Computed values

Calculations on the (001) surface of Er2Mg (space group I4/mmm) (6.6 Å film) with WC yield an electronic DOS in a window of about ±0.2 eV centered on the Fermi energy of 12.47 states/eV per atom, a spin polarization P close to the Fermi level of -94.07 % and a largest single-site spin moment (m_max) of 2.286 μB.
Calculations on La2NiAgZn (space group P21/m) with mBEEF yield an electronic DOS in a window of about ±0.2 eV centered on the Fermi energy of 0.773 states/eV per atom.
Calculations on the (110) surface of FeMn4Ta5 (space group P4/mmm) (6.4 Å film) with DFT (PBEsol) yield an electronic DOS in a window of about ±0.2 eV centered on the Fermi energy of 1.021 states/eV per atom, a spin polarization P close to the Fermi level of -31.03 % and a largest single-site spin moment (m_max) of 1.415 μB.
Calculations on a (010) film of ZnMg2Si (about 8 Å thick (on the ordered crystal's own axes), with Cd for the outermost Mg) with BEEF-vdW yield an electronic DOS in a window of about ±0.2 eV centered on the Fermi energy of 0.436 states/eV per atom.
Calculations on a sheet of ZrHf4Se8Te2 (space group Cm) (1 layer) with rVV10 yield an electronic DOS in a window of about ±0.2 eV centered on the Fermi energy of 0.156 states/eV per atom.
Calculations on the (001) surface of ZrCu2Te3 (space group C2/m) (14.3 Å film) with r2SCAN meta-GGA yield an electronic DOS in a window of about ±0.2 eV centered on the Fermi energy of 0.064 states/eV per atom.
With r2SCAN meta-GGA, we obtain for the (001) surface of AgCaGe2 (space group Pnma) (11.1 Å film) an electronic DOS in a window of about ±0.2 eV centered on the Fermi energy of 0.264 states/eV per atom.
Calculations on the (010) surface of Ni3Fe2Mn (space group Amm2) (5.2 Å film) with DFT-LDA yield an electronic DOS in a window of about ±0.2 eV centered on the Fermi energy of 1.252 states/eV per atom and a largest single-site spin moment (m_max) of 3.877 μB.
Calculations on the (010) surface of Nb2TaHf3C6 (space group C2/m) (9.6 Å film) with BEEF-vdW yield an electronic DOS in a window of about ±0.2 eV centered on the Fermi energy of 0.361 states/eV per atom.
Calculations on the (100) surface of SnPd2La2 (space group P4/mbm) (11.7 Å film) with r2SCAN+SOC yield an electronic DOS in a window of about ±0.2 eV centered on the Fermi energy of 0.526 states/eV per atom.
With HSE06 hybrid DFT, we obtain for the (100) surface of MoPd3 (space group I4/mmm) (3.8 Å film) an electronic DOS in a window of about ±0.2 eV centered on the Fermi energy of 0.403 states/eV per atom.
Calculations on the (11-20) surface of Mo2WTaC4 (space group P3m1) (7.3 Å film) with vdW-DF-cx yield an electronic DOS in a window of about ±0.2 eV centered on the Fermi energy of 0.582 states/eV per atom.